Within rev-vdW-DF2, CNH2 adsorbed on Ru(0001) is found to have a shortest adsorbate-to-substrate C–Ru bond distance of 1.99 Å, a shortest adsorbate-to-substrate N–Ru bond distance of 2.27 Å, a C-N bond length of the adsorbed species of 1.40 Å and a N-H bond length of the adsorbed species of 1.02 Å.
Within optB88-vdW//rev-vdW-DF2, the reaction Al(dmap)I2* → Al(dmap)I* + I* on Al/Ni-terminated NiAl(110) (dmap: 1-dimethylamino-2-propoxide) (remark: this method puts whole depositions too far uphill; a bond is so stretched that an adsorbate may be little more than its pieces) is found to have a surface reaction energy ΔE, each adsorbate in its own cell of -0.62 eV.
[Pd(OH)(H2O)3]⁺(aq) (square planar, singlet) was studied in B3LYP-D4/C-PCM with no outer waters, where its highest harmonic vibrational frequency equals 3789 cm^-1.
Within rev-vdW-DF2, Me-amd adsorbed on Al/Co-terminated CoAl(110) (Me-amd: N,N'-dimethylacetamidinate) (remark: this method missed its lab check) is found to have a ΔE_f (vs. CH4(g), NH3(g), H2(g)) of 2.82 eV.
Within r²SCAN+rVV10, rutile TiO2 ((100) film strained 25% of the way to the lattice of RhO2, space group Pnnm, the ideal rutile cell's axes) (remark: not checked against measurements; functionals disagree on whether it's polar; undoped rutile TiO2 comes out much too soft) is found to have an ionic polarization P_ion (nominal charges) of 0.0 μC/cm².
the dissociative (e,2e) reaction of gas-phase GeCl4 leading to neutral GeCl3 and the Cl⁺ ion was studied in PBE0-D3(BJ)//ωB97X-D3(BJ) (remark: not checked against measurements), where its minimum energy thermochemically required for the reaction at 0 K equals 16.68 eV.
The reaction HF(g) → F(surface) + 1/2 H2(g) on initially bare Si0.5Ge0.5(100), with buckled dimers (p(2×2)), after adsorbing 13.1 F per nm² (1.23 nm² cell) was studied in RPBE//r²SCAN+rVV10 (remark: r2SCAN+rVV10 missed its lab check on metals; a rebuilt layer, which a real surface needn't reach; one random arrangement of the alloy), where its average ΔE of reaction over the coverage range from zero to the present coverage equals -1.22 eV.
gaseous TaF4(py) (name: tetrafluoro(pyridine)tantalum) was studied in ωB97M-V//ωB97X-D3(BJ) (remark: not checked against measurements; a ground state's spin is unsure; spin-contaminated), where its AEA equals 1.05 eV.
Within r²SCAN+rVV10, the reaction GeH3* → GeH2* + H* (decomposition of an adsorbed fragment; the group's H moves to a surface Ge atom that is three or more bonds from its site, and its Ge atom bonds to a surface Ge atom that is two bonds from its site) at the two atoms of one dimer (Ge-GeH3 and Sn-H) on clean Ge(001)-(2×1) apart from the reaction site (2.56 nm² cell) (remark: this method missed its lab check on barriers; a lower path may exist; the saddle covers only part of the step) is found to have a barrier height of 1.19 eV.
An O atom (neighbours Zn at 1.98 Å (which has 3 O), Zn at 2.09 Å (5 O), In at 2.20 Å (6 O), In at 2.23 Å (5 O); 2.45 Å from the defect) at an O vacancy (charge 0; the missing O was bonded to 3 In and 1 Zn; nearest metals In at 1.7 Å, Zn at 1.8 Å, In at 2.2 Å, In at 3.0 Å and In at 3.3 Å) in amorphous In-Zn oxide (In:Zn = 2:1) was studied in r²SCAN (remark: not checked against measurements; a learned potential made the glass; it may ionize in a larger cell; with the core hole its sign may differ), where its initial-state ΔBE(O 1s) vs. the O mean in the defect-free film equals 0.13 eV and its ΔE_B(O 1s, initial state) with respect to the same site in the defect-free cell equals 0.32 eV.
An O atom (bonded to 2 In and 1 Ga at 1.82 to 2.24 Å) in low-density non-crystalline InGaZnO4 (mass density 4.75 g/cm³) (defect-free, quenched sample 3) was studied in HSE06 on r²SCAN geometries (remark: such values missed their lab check; a learned potential made the glass; the sign means little, as η is near 1), where its ¹⁷O quadrupole coupling C_Q (eQV_zz/h) equals 5.00 MHz.
A Ga atom (bonded to 6 O at 1.91 to 2.16 Å) in a-In–Ga–Zn–O with cation ratio In:Ga:Zn = 1:4:1 (defect-free, quenched sample 1) was studied in r²SCAN with semicore states (remark: such values missed their lab check; a learned potential made the glass), where its ⁷¹Ga quadrupole coupling constant (C_Q) equals -9.5 MHz.
single Ca atom on freestanding pristine monolayer 1H-MoS2 was studied in r²SCAN+rVV10 (remark: this method missed its lab check), where its maximum binding energy over all sites, relative to the free atom (positive = bound) equals 1.76 eV, its ΔE_TS for atom permeation, referenced to the gas-phase atom equals 4.69 eV, its formation energy at the most stable site, referenced to bulk Ca equals 0.47 eV and its energy relative to bulk Ca at the transition state for passing through equals 6.92 eV.
Within harmonic transition-state theory on optB88-vdW//rev-vdW-DF2, the reaction cod* + O* → cyclo[CH2CH2CHCHCH2CHCHCH]* + OH* on Rh(111) (cod: 1,5-cyclooctadiene) (remark: the same calculation in rev-vdW-DF2 missed its lab check on barriers) is found to have a log10 of the forward reaction rate per site in s⁻¹ at unit coverages and 200 °C of 2.6, a log10 of the forward reaction rate per site in s⁻¹ at unit coverages and 300 °C of 4.4, a log10 of the forward reaction rate per site in s⁻¹ at unit coverages and 400 °C of 5.8 and a common logarithm of the rate constant of the back reaction in s⁻¹ per site, at 300 °C and unit coverages of 1.4.
the fcc Ir(111) / 3 atomic planes of Ta-terminated rock-salt TaN(111) / fcc Ir(111) junction (listed from the bottom up, matched at 4:3:4 surface cells, strained by up to 0.7%, each crystal's close-packed rows turned from the last one's by 30° then 30°, the two leads aligned) was studied in PBEsol + Landauer transport (remark: the same calculation in r2SCAN missed its lab check on sharp joins of pure metals; an idealized interface), where its ASR (area-specific resistance) equals 0.897 fΩ m², its mean electron reflection probability equals 63.1 % and its Landauer conductance divided by cross-sectional area equals 0.7027 ×10¹⁵ S/m².
Within PBE0-D3(BJ)//ωB97X-D3(BJ), MoH⁻ formation by electron attachment to gas-phase MoHF with loss of a neutral fluorine atom (remark: not checked against measurements; a ground state's spin is unsure) is found to have a minimum energy thermochemically required for the reaction at 0 K of 4.53 eV.
Within HSE06, the v_Al defect in α-Al2O3 (space group R-3c, no. 167) (net spin 2 μB at charge +1 and 3 μB at charge 0, in a metastable form at charge 0) is found to have a mass-weighted displacement ΔQ between charge states +1 and 0 of 4.95 amu^½ Å and a largest single-atom relaxation between charge states +1 and 0 of 0.90 Å.
the gas-phase dissociative ionization e⁻ + SiBrI → SiI + Br⁺ + 2 e⁻ was studied in CCSD(T)//ωB97X-D3(BJ) (remark: not checked against measurements), where its minimum energy thermochemically required for the reaction at 0 K equals 15.21 eV.
Within r²SCAN, the Si_i defect in orthorhombic NiSi (space group Pnma, no. 62) (remark: not checked against measurements; its lowest form is Si on Ni's site plus Ni interstitial) is found to have a migration volume for diffusion along [100] of -0.9 Å³, a harmonic transition state theory (hTST) attempt frequency for jumps along a of 140 THz and a magnitude of the imaginary frequency at the saddle point for migration along a of 4.5 THz.
the elementary step SiClN(CH3)2* → SiN(CH3)2* + Cl* on the Si-terminated (011) surface of MnP-type RhSi (axes b < a < c) was studied in optB88-vdW//rev-vdW-DF2 (remark: the same calculation in rev-vdW-DF2 missed its lab check; no saddle, as the path falls straight to the products), where its activation energy along the proposed path, from the adsorbed reactant equals 0.39 eV.
HfBr4 on a β-Si3N4(0001) substrate with NH2 and NH areal densities of 6.0 and 6.0 nm⁻², respectively (coverage 0.67 per nm², intact) was studied in r²SCAN+rVV10, where its net QTAIM charge of the adsorbate equals -0.14 e and its vacuum level shift ΔE_vac due to adsorption equals 1.43 eV.
Within PBEsol on rescaled r²SCAN geometries, a free-standing 1.89 nm thick (111) film of Al3Sc (space group Pm-3m) (8 atomic layers, with 3.5 H atoms/nm² adsorbed in an ordered layer on the top face, 300 K, current along [10-1]) (remark: not checked against measurements) is found to have a width-normalized ballistic conductance at ΔE_F = -0.2 eV of 9.84 G₀/nm, a width-normalized ballistic conductance at ΔE_F = -0.1 eV of 8.83 G₀/nm, a width-normalized ballistic conductance at ΔE_F = +0.1 eV of 9.11 G₀/nm and a width-normalized ballistic conductance at ΔE_F = +0.2 eV of 9.05 G₀/nm.
An O atom (bonded to 2 In, 1 Ga and 1 Zn at 1.92 to 2.35 Å) in a-In–Ga–Zn–O with cation ratio In:Ga:Zn = 2:2:1 (defect-free, quenched sample 3) was studied in LAK on r²SCAN geometries (remark: such values missed their lab check; a learned potential made the glass), where its ¹⁷O quadrupole coupling C_Q (eQV_zz/h) equals -2.82 MHz.
Within B2GP-PLYP-D3(BJ)//ωB97X-D3(BJ), the dipolar dissociation (DD) channel e⁻ + TiF3(NH3) → F⁻ + [TiF2(NH3)]⁺ + e⁻ (gas phase) (remark: not checked against measurements) is found to have a minimum energy thermochemically required for the reaction at 0 K of 9.21 eV.